transition-state theory on optB88-vdW//r²SCAN+rVV10 (no better than guessing on published processes) run on Co(0001) (bare) versus SiOCH, represented by methylated amorphous SiO2 with 2.8 Si–CH3 and 1.4 OH per nm², initial uptake of bis(ethylcyclopentadienyl)ruthenium after the inhibitor (dimethylamino)trimethylsilane (100 Pa; a full layer wherever it stays), gas-phase precursor at a pressure of 10 Pa (remark: r2SCAN+rVV10 missed its lab check on sticking probabilities; first steps on ideal surfaces, not a film's selectivity; one patch of a glass that a learned potential made; the slab may have a lower form; this approach missed its lab check on selectivity; uptake on Co(0001) may be too high) finished: log10 of the Co(0001)/SiOCH uptake rate ratio at 150 °C = 19.5, log10 of the Co(0001)/SiOCH uptake rate ratio at 250 °C = 19.1, log10 of the Co(0001)/SiOCH uptake rate ratio at 350 °C = 15.3